Computed values

Crystal	Symmetry	Case	Functional	Remark	Result
Hg₃Sr	P6₃/mmc	(0001) face, slab thickness = 7.6 Å	PBEsol	doubtful	density of states N(E) averaged over approximately E_F ± 0.2 eV 0.710 states/eV per atom
CuRh₄Sc₃	R3̄m	-	rev-vdW-DF2	-	density of states N(E) averaged over approximately E_F ± 0.2 eV 0.406 states/eV per atom
In₂Se	P6₃/mmc	(0001) face, slab thickness = 16.9 Å	r2SCAN-L	-	density of states N(E) averaged over approximately E_F ± 0.2 eV 0.291 states/eV per atom
YbIn3	-	(111) film, about 8 Å thick	WC	doubtful	density of states N(E) averaged over approximately E_F ± 0.2 eV 0.921 states/eV per atom
CoPt3Ni3	Imm2	(010) surface, 5.4 Å film	PBEsol	-	density of states N(E) averaged over approximately E_F ± 0.2 eV 1.417 states/eV per atom; electron spin polarization in an energy window around E_F -54.89 %; largest local spin magnetic moment μ_spin 2.014 μB
ZnYMgCa	P4mm	-	HSE06	-	density of states N(E) averaged over approximately E_F ± 0.2 eV 0.629 states/eV per atom; average electron speed at the Fermi level 3.932 10⁵ m/s
NbV5	P-3m1	(10-10) surface, 11.1 Å film	AM05	-	density of states N(E) averaged over approximately E_F ± 0.2 eV 1.599 states/eV per atom
CoCuSn4	P4/mmm	(101) surface, 7.2 Å film	PBEsol	-	density of states N(E) averaged over approximately E_F ± 0.2 eV 0.548 states/eV per atom